{"compound": "BiSbTe3", "space_group": "No. 10", "system": "Ti_Sb, chemically ordered alloy", "method": "DD-RSH-CAM", "r_min(Ti–Te), charge state q = 0 [Å]": 2.88, "Ti off-site displacement, q = 0 [Å]": 0.20, "r_min(Ti–Te), charge state q = -1 [Å]": 2.95, "Ti off-site displacement, q = -1 [Å]": 0.12}